Computed values

* Ni₁₈ZnGa₁₁Al₆ (Pm): r2SCAN E_ads(H) from r2SCAN -0.44 eV, E_ads(Cl) from r2SCAN -1.20 eV, r2SCAN adsorption energy of H relative to that of Cl 0.76 eV
* CuAsTe (1 0 0) surface (Pnma), slab: large: r2SCAN E_ads(H) from r2SCAN 0.76 eV, E_ads(Cl) from r2SCAN -0.25 eV, r2SCAN adsorption energy of H relative to that of Cl 1.02 eV
* YCoC (P42/mmc), (101) surface, slab: large: r2SCAN E_ads(H) from r2SCAN -0.69 eV
* BaPd₂Bi₂ (P2₁/m), slab: large: r2SCAN (remark: −0.41 eV on another face) E_ads(H) from r2SCAN 0.02 eV
* PtPb (101̄0) surface (P6₃/mmc): r2SCAN E_ads(H) from r2SCAN -0.48 eV
* Zr₂SiTeSe (0 0 1) surface (P4/nmm), slab: large: r2SCAN E_ads(H) from r2SCAN 0.25 eV, *CO adsorption energy ΔE from r2SCAN -0.76 eV, difference in adsorption energy (H minus CO) at the r2SCAN level 1.01 eV
* NiAs-type CuSn (112̄2) surface, slab: large: r2SCAN E_ads(H) from r2SCAN 0.09 eV, *CO adsorption energy ΔE from r2SCAN -0.56 eV, difference in adsorption energy (H minus CO) at the r2SCAN level 0.65 eV
* Cu3Sn4 (C2/m), (100) surface, slab: large: r2SCAN E_ads(H) from r2SCAN 0.48 eV, *CO adsorption energy ΔE from r2SCAN -0.04 eV, difference in adsorption energy (H minus CO) at the r2SCAN level 0.52 eV
* ScZrTa₂C₄ (P2/m), slab: large: r2SCAN E_ads(H) from r2SCAN -0.53 eV, E_ads(S) from r2SCAN -1.26 eV, r2SCAN adsorption energy of H relative to that of S 0.73 eV
* NiCu₄Ge (0001) surface (P3̄m1): r2SCAN E_ads(H) from r2SCAN -0.09 eV, E_ads(Cl) from r2SCAN -1.37 eV, r2SCAN adsorption energy of H relative to that of Cl 1.28 eV
* Ta5FeRu6 (Immm), (123) surface: r2SCAN E_ads(H) from r2SCAN -0.96 eV
* Ni2Zn3Si (Fd-3m), (100) surface, slab: large: r2SCAN E_ads(H) from r2SCAN -0.53 eV, E_ads(S) from r2SCAN -1.44 eV, r2SCAN adsorption energy of H relative to that of S 0.91 eV